According to HSE06, on the structure from r²SCAN, double perovskite MnNiO6Sc2 has an electronic permittivity of 5.35.

At the DFT-r2SCAN level, chalcopyrite As2SiZn (No. 122) shows an electronic permittivity of 10.92. Experiment gives it an electronic permittivity of 10.475 (along c).

According to DFT-r2SCAN, MgZn4O5 (Cmc21) has an electronic permittivity of 3.89, a lowest optical vibration at Γ of 101 cm⁻¹, a highest vibration at Γ, with the longitudinal shift of 634 cm⁻¹ and a mean frequency of the polar vibrations of 396 cm⁻¹.

According to DFT-r2SCAN, monoclinic AgAl3As2Te2 (No. 8) has an electronic permittivity of 8.50, a lowest optical vibration at Γ of 29 cm⁻¹ and a highest vibration at Γ, with the longitudinal shift of 392 cm⁻¹.

According to r²SCANh, ZnTa2O6 (Pbcn) has an electronic permittivity of 4.76, a lowest optical vibration at Γ of 34 cm⁻¹ and a highest vibration at Γ, with the longitudinal shift of 905 cm⁻¹.

At the PBEsol+U, on the structure from r²SCAN+U level, tetragonal Ba3FeMoO7 (No. 107) shows an electronic permittivity of 5.73.

According to r²SCANh, Bi6MoO12 (R-3) has an electronic permittivity of 6.02, a lowest optical vibration at Γ of 55 cm⁻¹ and a highest vibration at Γ, with the longitudinal shift of 798 cm⁻¹.

According to r²SCANh, orthorhombic In2O4Sr (No. 62) has an electronic permittivity of 3.98, a lowest optical vibration at Γ of 72 cm⁻¹ and a highest vibration at Γ, with the longitudinal shift of 621 cm⁻¹.

According to r²SCANh, orthorhombic BaGe2O5 (No. 64) has an electronic permittivity of 3.62, a lowest optical vibration at Γ of 46 cm⁻¹ and a highest vibration at Γ, with the longitudinal shift of 912 cm⁻¹.

At the HSE06, on the structure from r²SCAN+U level, monoclinic AlFeNa2O12Si4 (No. 5) shows an electronic permittivity of 2.93.

According to HSEsol, orthorhombic ordered Mg0.5Zn0.5S (No. 33) has an electronic permittivity of 4.41, a lowest optical vibration at Γ of 74 cm⁻¹ and a highest vibration at Γ, with the longitudinal shift of 412 cm⁻¹.

According to HSE06, on the structure from r²SCAN, monoclinic Ba3IrO6 (No. 12) has an electronic permittivity of 4.78.